Formula & System & Method & Remark & Result \\
\hline
a free-standing (101) film of 3 cation layers cut from tetragonal (P42/nmc) ZrO2 & indexed on a 3.6 × 3.6 × 5.2 Å cell, with 4 H2O taken up on each face per 45 Å² cell & r²SCAN+rVV10 & not checked against measurements & mean bond length in cation layer 1 (counted from the surface, mean of both faces) 2.128 Å; mean bond length in cation layer 2 (counted from the surface, mean of both faces) 2.148 Å \\
substrate-free Hf0.5Zr0.5O2 film with a thickness of 8 cation layers, cut parallel to the (011) plane of the polar Pca21 crystal & polar along c, Hf and Zr ordered in alternate layers, after adsorption of 1 NH3 on each face of the 37 Å² cell & r²SCAN+rVV10 & not checked against measurements; it may have no barrier to the lower form; only metastable & mean bond length in cation layer 1 (counted from the polarization's positive face) 2.099 Å; mean bond length in cation layer 2 (counted from the polarization's positive face) 2.148 Å; mean bond length in cation layer 3 (counted from the polarization's positive face) 2.117 Å; mean bond length in cation layer 4 (counted from the polarization's positive face) 2.128 Å; mean bond length in cation layer 5 (counted from the polarization's positive face) 2.118 Å; mean bond length in cation layer 6 (counted from the polarization's positive face) 2.128 Å \\
substrate-free HfO2 film with a thickness of 8 cation layers, cut parallel to the (011) plane of the polar Pca21 crystal & polarization along c, H2O adsorbed on both sides, 3 per side per 37 Å² surface cell & r²SCAN+rVV10 & not checked against measurements & mean bond length in cation layer 1 (counted from the polarization's positive face) 2.117 Å; mean bond length in cation layer 2 (counted from the polarization's positive face) 2.127 Å; mean bond length in cation layer 3 (counted from the polarization's positive face) 2.121 Å; mean bond length in cation layer 4 (counted from the polarization's positive face) 2.118 Å; mean bond length in cation layer 5 (counted from the polarization's positive face) 2.116 Å; mean bond length in cation layer 6 (counted from the polarization's positive face) 2.123 Å \\